First-principles data

monoclinic ZnSb2O6 (zinc antimonate) (C2/m), at a pressure of 5 GPa by HSE06 -> longest distance from Zn to its first shell of neighbours 1.986 Å, change in volume -4.043 %